| Compound | Symmetry | Functional | abs. cross section per particle volume (small sphere in water, 400–700 nm) [μm²/μm³] | abs. cross section per particle volume (small sphere in water, 700–1350 nm) [μm²/μm³] |
|---|---|---|---|---|
| CaAu2ZnAl | I-4m2 | r2SCAN | 26 | 3.4 |